Calculated properties

crystal; system; theory; remark; ¹¹⁵In quadrupolar coupling constant C_Q [MHz]; EFG asymmetry parameter η
InGaZnO4 (amorphous, low density, 5.53 g/cm³); "In atom (bonded to 5 O; to 6 O without the defect; 2.55 Å from the defect) at interstitial H (charge +1; as a hydroxyl; nearest metals Zn at 2.3 Å, Zn at 2.4 Å, In at 2.5 Å, Ga at 2.7 Å and Ga at 3.4 Å)"; r²SCAN; "such values missed their lab check, which had only other elements; a learned potential made the glass"; 104; 0.22